Calculated properties

According to r2SCAN+rVV10, the reaction O-H* + HfCp(OMe)3 → O-Hf(C5H5)(OMe)2* + MeOH (HfCp(OMe)3 = (cyclopentadienyl)trimethoxohafnium) at a full inhibitor layer of bis(dimethylamino)dimethylsilane (bound by SiMe2(NMe2)2 + H* → SiC4H12N* + C2H7N; 2.1 per nm²), less one molecule per cell, on a-SiO₂ (4.1 OH/nm²) (1.45 nm² supercell) (remark: not checked against measurements; one patch of a glass that a learned potential made; the reference layer relaxed to a lower form; the slab has a lower form) has a ΔE‡ relative to the separated reactants of -0.63 eV, an activation barrier from the adsorbed state of 0.25 eV, a change in transition-state energy due to the inhibitor (inhibited − uninhibited, most favorable site on each) of 0.51 eV, a reaction energy before product desorption, relative to the separated reactants of -0.94 eV and a net reaction energy with reactants and products at infinite separation of -0.51 eV.
At the ωB97X-D3(BJ) level, gaseous Si(CH3)3(OSiCl(OSiH3)2) shows a magnitude of the dipole moment of 1.70 D.
According to LAK on r2SCAN geometries, an O atom (bonded to 2 In and 2 Zn; 2.90 Å from the defect) at an O vacancy holding two H (charge 0; as two H on metals; the missing O was bonded to 4 In; nearest metals In at 2.3 Å, In at 2.6 Å, In at 2.6 Å, In at 2.8 Å and Zn at 3.0 Å) in amorphous oxide of In and Zn in the atomic ratio 1:2 (remark: such values missed their lab check; a learned potential made the glass) has a ¹⁷O quadrupolar coupling constant C_Q of -1.87 MHz.
At the RPBE on rescaled rev-vdW-DF2 geometries level, a single substitutional Hf impurity in the surface plane of Rh(100) (remark: the same calculation in rev-vdW-DF2 missed its lab check on pure metals) shows a substitutional formation energy E_form (Hf supplied by solid hafnium, Rh removed to solid rhodium) of -2.36 eV and an energy of the impurity at this site relative to the same kind of site 3.7 Å deep (negative means more stable here) of -0.11 eV.
At the CCSD(T)//ωB97X-D3(BJ) level, MoOF₄ + SiH₂Cl₂ → MoH(O)F₃ + SiHCl₂F (gas-phase ligand exchange) (remark: not checked against measurements; its basis overbinds saddles with such heavy atoms, so the barrier is probably too low) shows a singlet TS enthalpy relative to isolated reactants (T = 298 K) of 65.9 kJ mol⁻¹.
According to LAK on r2SCAN geometries, an O atom (bonded to 2 In and 1 Zn; 3.94 Å from the defect) at an O vacancy (charge +2; the missing O was bonded to 2 In and 1 Zn; nearest metals In at 1.9 Å, In at 2.3 Å, Zn at 2.4 Å, Ga at 3.4 Å and Ga at 3.5 Å) in a-InGaZnO₄ (remark: such values missed their lab check; a learned potential made the glass; includes a lasting rearrangement of the glass) has a ¹⁷O quadrupolar coupling constant C_Q of 3.43 MHz.
At the r²SCAN level, an isolated [0001] nanowire with a diameter of 1.5 nm, made of osmium [No. 194] (54-atom repeat unit, axial transport at 300 K) (remark: not checked against measurements; magnetic here, unlike the bulk, perhaps spuriously; functionals differ widely on its moments; the k-mesh may miscount a channel) shows a ballistic conductance at -0.2 eV relative to the Fermi level of 20.2 G₀, a ballistic conductance at -0.1 eV relative to the Fermi level of 19.0 G₀, a ballistic conductance at +0.1 eV relative to the Fermi level of 22.3 G₀ and a ballistic conductance at +0.2 eV relative to the Fermi level of 23.5 G₀.
According to HSE06 on r2SCAN geometries, an In atom (bonded to 6 O at 2.11 to 2.23 Å) in amorphous oxide with a metal composition of In:Ga:Zn = 3:1:1 (sample 4, generated by quenching, no defect introduced) (remark: such values missed their lab check, which had only other elements; a learned potential made the glass) has a ¹¹⁵In NMR quadrupolar coupling parameter C_Q of 180 MHz.
At the HSE level, O vacancy with 2 added H atoms near the amorphous Al₂O₃/amorphous InGaZn₄O₇ interface (a-Al₂O₃ side of interface 1, d = 0.7 Å) (remark: one site in one model; includes a wider rearrangement of the stack; a lower structure may be missing; not checked against measurements) shows a −ΔE for the capture of 2 free H atoms, with q = +2 before and after capture of 4.91 eV.
According to ωB97M(2)//PBE0-D3(BJ), the gas-phase reaction W(C2H4)(CO)5 → W(CO)5 + C2H4 (remark: this method missed its lab check) has a BDE_298 of 153.2 kJ mol⁻¹.
At the rev-vdW-DF2 level, the reaction SiCl3* → SiCl2* + Cl* on Si-terminated ZrSi2(021) (axes c < a < b) (remark: not checked against measurements) shows a surface reaction energy ΔE, each adsorbate in its own cell of -0.67 eV.
At the r2SCAN+rVV10 level, a surface Ni atom (bonded to 6 Al and 4 Ni, and to C of the adsorbate; level with the adsorbate-free surface's top heavy atom) beside intact adsorbed hexafluoroacetylacetone (enol) on pristine NiAl(110) (surface concentration Γ = 1.08 nm⁻²) shows a minimum Ni–Al bond length of 2.45 Å, a longest Ni-Al bond distance of 2.56 Å, a shortest Ni-Ni bond distance of 2.85 Å, a maximum bond distance r_max(Ni–Ni) of 2.99 Å and a distance from surface Ni to the bonded C atom of the adsorbate of 2.01 Å.